Cu2Si (Immm) was studied in DFT-r2SCAN, where its CIE L* equals 85, its a* equals -4, its CIELAB b* equals 3 and its C* equals 5.

LaAuBi (R-3m) was studied in r2SCAN+rVV10, where its CIE L* equals 71, its a* equals 0.00, its CIELAB b* equals -5 and its C* equals 5.

Hf3Se4 (C2/m) was studied in DFT-r2SCAN, where its CIE L* equals 58, its a* equals 11, its CIELAB b* equals 3 and its C* equals 11.

Within DFT-r2SCAN, B2 HgLa is found to have a CIE L* of 86, an a* of -7, a CIELAB b* of 13 and a C* of 15.

AcMgHgH (P4/nmm) was studied in DFT-r2SCAN, where its CIE L* equals 76, its a* equals 2, its CIELAB b* equals -9 and its C* equals 9.

monoclinic AuPtSb (C2/m, no. 12) was studied in DFT-r2SCAN, where its CIE L* equals 85, its a* equals 0.00, its CIELAB b* equals 5 and its C* equals 5.

orthorhombic AlGa2Ag3 (Pmmn, no. 59) was studied in DFT-r2SCAN, where its CIE L* equals 89, its a* equals 1, its CIELAB b* equals -1 and its C* equals 2.

tetragonal Pd4RuTi5 (P4/mmm, no. 123) was studied in DFT-r2SCAN, where its CIE L* equals 74, its a* equals -1, its CIELAB b* equals 2 and its C* equals 2.

Within DFT-r2SCAN, Sr5Al4 (C2/m) is found to have a CIE L* of 77, an a* of 0.00, a CIELAB b* of 7 and a C* of 7.

Within DFT-r2SCAN, Pt5SiAs (P4/mmm) is found to have a CIE L* of 85, an a* of -4, a CIELAB b* of 3 and a C* of 5.

orthorhombic Cu5Pt6Ta (Cmmm, no. 65) was studied in DFT-r2SCAN, where its CIE L* equals 81, its a* equals -1, its CIELAB b* equals 0.00 and its C* equals 1.

Within DFT-r2SCAN, orthorhombic InRh2Sc2 (Immm, no. 71) is found to have a CIE L* of 75, an a* of -2, a CIELAB b* of 0.00 and a C* of 2.

hexagonal IrTi6Se2 (P-62m, no. 189) was studied in DFT-r2SCAN, where its CIE L* equals 81, its a* equals 2, its CIELAB b* equals 6 and its C* equals 7.

Within DFT-r2SCAN, tetragonal AuPt2W (P4/mmm, no. 123) is found to have a CIE L* of 81, an a* of 5, a CIELAB b* of -1 and a C* of 6.

Mg2Ir2Si (P4/mbm) was studied in DFT-r2SCAN, where its CIE L* equals 77, its a* equals -4, its CIELAB b* equals 4 and its C* equals 5.

tetragonal BiZn4Au3Ba2 (P-4m2, no. 115) was studied in DFT-r2SCAN, where its CIE L* equals 82, its a* equals -4, its CIELAB b* equals 4 and its C* equals 5.

orthorhombic NiCo2 (Cmcm, no. 63) was studied in DFT-r2SCAN, where its CIE L* equals 87, its a* equals -1, its CIELAB b* equals 0.00 and its C* equals 1.

Within DFT-r2SCAN, Sr7Au3 (P63mc) is found to have a CIE L* of 87, an a* of -3, a CIELAB b* of 5 and a C* of 6.

Within DFT-r2SCAN, rhombohedral PdRh2Fe (R-3m, no. 166) is found to have a CIE L* of 87, an a* of 2, a CIELAB b* of 2 and a C* of 2.

Within r2SCAN+rVV10, tetragonal Ir2CaBaSi2 (P4mm, no. 99) is found to have a CIE L* of 72, an a* of 0.00, a CIELAB b* of 10 and a C* of 10.

tetragonal ZnCoZr2 (P4/mmm, no. 123) was studied in DFT-r2SCAN, where its CIE L* equals 77, its a* equals 0.00, its CIELAB b* equals 5 and its C* equals 5.

Within DFT-r2SCAN, tetragonal Au2Ho5Sb (I4/mcm, no. 140) is found to have a CIE L* of 74, an a* of 3, a CIELAB b* of 7 and a C* of 8.

Within DFT-r2SCAN, orthorhombic Zn8Pt2Rh (Immm, no. 71) is found to have a CIE L* of 79, an a* of 0.00, a CIELAB b* of 7 and a C* of 7.

hexagonal AgMgBa (P-62m, no. 189) was studied in DFT-r2SCAN, where its CIE L* equals 84, its a* equals 0.00, its CIELAB b* equals 11 and its C* equals 11.